## rock-salt rubidium chloride
revPBE+D3 results
εs: 5.3
experiment: static permittivity = 4.92 (NaCl type)

## Ba5 O15 Ta4 (space group P-3m1, no. 164)
r2SCAN+rVV10 results
εs: 34.0
experiment: static permittivity = 28 (ceramic, at 5.55 GHz)